According to PBE, LuLaRu6Si4 (lutetium lanthanum ruthenium silicide) (P6/mmm) (remark: doubtful: it includes the strain energy of another functional's geometry) has an E_f of -0.56 eV/atom.
Measurements on LaAgOS (P4/nmm) find a density of 6.3 g/cm³ (directly measured, not from X-ray cell, measured density). At the PBE level, LaAgOS (P3m1) shows a ρ_calc of 5.474 g/cm3, a mean distance to the closest neighbouring atom of 2.423 angstrom, a lattice constant a of 4.196 angstrom, a lattice parameter c of 5.865 angstrom and an avg. NN distance at the S site (3 neighbors) of 2.423 angstrom.